At the r²SCAN+D4 level, SbAsP$_{6}$ in R3, No. 146 (remark: doubtful) shows a static dielectric constant of 18.7.
At the r²SCAN+D3(BJ) level, MgCsSbBr$_{6}$ in P312, No. 149 shows a static dielectric constant of 8.9.
At the r²SCAN level, MgCdSTe in Pmm2, No. 25 (-1.5% biaxial strain in the (100) plane) shows a static dielectric constant of 8.5.
At the r²SCAN level, Al$_{4}$InSb$_{5}$ in I$\bar{4}$m2, No. 119 (-0.8% biaxial strain in the (001) plane) shows a static dielectric constant of 12.3.
At the PBEsol level, NaLiAg2HfS4 in P-42m shows a static dielectric constant of 6.7.
At the r²SCAN+D3(BJ) level, In3GaTeS3 in Pm (+1.5% biaxial strain in the (001) plane) shows a static dielectric constant of 17.6.
At the PBEsol level, Zn$_{2}$CdBe$_{2}$S$_{5}$ in R3m, No. 160 (at 12 GPa) shows a static dielectric constant of 8.2.
At the PBEsol level, MgCaLi$_{2}$Br$_{4}$Cl$_{2}$ in P1, No. 1 (+2% uniaxial strain along [010], other dimensions held) shows a static dielectric constant of 9.1.
According to PBEsol, InLaS$_{2}$ in P6$_{3}$/mmc, No. 194 has a static dielectric constant of 30.3.
At the r²SCAN level, Ba3HfZrTiO9 in P3m1 (remark: doubtful: two programs disagree under PBEsol) shows a static dielectric constant of 74.6.
According to PBEsol, Al$_{4}$Ga$_{2}$P$_{3}$As$_{3}$ in P$\bar{4}$m2, No. 115 (remark: doubtful) has a static dielectric constant of 11.9.
At the r²SCAN level, Na$_{2}$CsSbSe$_{2}$S$_{2}$ in Fmm2, No. 42 shows a static dielectric constant of 7.2.
According to PBEsol, ZrMg$_{2}$O$_{4}$ in C2/m, No. 12 has a static dielectric constant of 14.7.
According to r²SCAN, Mg4BiSbN6 in Cm has a static dielectric constant of 10.0.
At the PBEsol level, 21R-SiC (+1.2% uniaxial strain along [1-100]) shows a static dielectric constant of 10.6. In the lab, unstrained SiC (α, P63mc) shows a static permittivity of 9.7 (298 K).
At the PBEsol level, Mg$_{2}$AsN$_{3}$ in Cmc2$_{1}$, No. 36 shows a static dielectric constant of 9.2.
According to PBEsol, ScRbTe$_{2}$ in P6$_{3}$/mmc, No. 194 (-0.8% biaxial strain in the (0001) plane) (remark: doubtful) has a static dielectric constant of 16.0.
According to r²SCAN, NaCsPH in P3m1, No. 156 (at 3 GPa) has a static dielectric constant of 8.2.
According to PBEsol, Li$_{2}$GeN$_{2}$ in I4/mmm, No. 139 has a static dielectric constant of 6.3.
According to PBEsol, SrSiP2 in I-42d (remark: doubtful) has a static dielectric constant of 17.0.
According to r²SCAN, ZrMgNa$_{2}$Se$_{4}$ in P2/m, No. 10 (+0.5% biaxial strain in the (010) plane) (remark: doubtful) has a static dielectric constant of 28.4.
According to PBEsol, NbTaBi$_{2}$O$_{8}$ in P2, No. 3 has a static dielectric constant of 46.3.
According to PBEsol, Mg$_{3}$PbTeSSe$_{2}$ in Cm, No. 8 has a static dielectric constant of 10.7.
According to PBEsol, delafossite CuYO$_{2}$ in R$\bar{3}$m, No. 166 (+1% uniaxial strain along [11-20]) has a static dielectric constant of 11.2.